First-principles data

When ordered Hf0.5Zr0.5Fe2 (space group F-43m, No. 216) is calculated with DFT-HSE06, the total magnetic moment per atom is 1.3 μB per atom.